Crystal  Symmetry  Case  experiment  Method  Remark  Specific surface energy [J m⁻²]
HfCoNiSi2  I-4m2, No. 119  (100) face, slab thickness = 3.7 Å  -  PBE+rVV10L  doubtful: it includes the strain energy of another functional's geometry  2.39
NaCl-type CaTe  -  (110) face, slab thickness = 8.9 Å  -  LAK  doubtful: it includes the strain energy of another functional's geometry  0.63
FeNi2  I4/mmm  (001) surface, 21.2 Å film  -  PBE  -  2.11
NaPd3  I4/mmm  (100) surface, 5.9 Å film  -  PET-OMat-S (machine-learned potential)  -  0.86
wurtzite InP  P6_3mc, No. 186  (10-10) face, slab thickness = 10.9 Å  InP (F-43m): surface energy = 0.86 J/m² ((110) face, fracture surface energy)  PBE  -  0.51
CuTaO3  R-3c  (11-20) surface, 10.3 Å film  -  RPBE  doubtful: it includes the strain energy of another functional's geometry  0.59
zinc-blende CdO  -  (110) face, slab thickness = 10.6 Å  CdO (Fm-3m): mean surface energy = 0.5 J/m² (rough surface enthalpy from heat of dissolution of powder, heat of solution calorimetry)  LDA  -  0.98
Ni3Cd2Sn2  C2/m, No. 12  (001) face, slab thickness = 14.7 Å  -  optB88-vdW  doubtful: it includes the strain energy of another functional's geometry  1.08
AgNiIn  I4mm  (100) surface, 7.9 Å film  -  RPBE  -  0.83
TaP  P-6m2, No. 187  (11-20) face, slab thickness = 11.5 Å  -  PBEsol  -  2.86
Ag2CO3  P21/m  (001) surface, 4.9 Å film  -  SevenNet-l3i5+D3(BJ) (machine-learned potential)  -  0.54
CuInTe2  I-42d  (110) surface, 8.7 Å film  -  PBE  doubtful: it includes the strain energy of another functional's geometry  0.27
Li3ZnSn  R3m, No. 160  (11-20) face, slab thickness = 4.6 Å  -  PBE  -  0.58
BaHfTe3  Pnma, No. 62  (100) face, slab thickness = 12.0 Å  -  PBE  doubtful: it includes the strain energy of another functional's geometry  0.38
alpha-quartz SiO2  -  (0001) face, slab thickness = 9.1 Å  SiO2 (quartz, P3121): mean surface energy = 0.78 J/m² (powder)  PBEsol  -  2.37
rutile GeO2  -  (100) face, slab thickness = 13.3 Å  -  revPBE+D3(BJ)  doubtful: it includes the strain energy of another functional's geometry  1.27